Crystal & Symmetry & System & Method & n(193 nm, HSE06) & Birefringence at 193 nm from the HSE06 band structure \\
\hline
Ca3SnSe4 & R-3m & wavelength: 193 & hybrid DFT (HSE06) & 1.57 & 0.420 \\
MgTeO$_{4}$ & P2$_{1}$/c & wavelength: 193 & hybrid DFT (HSE06) & 2.09 & 0.156 \\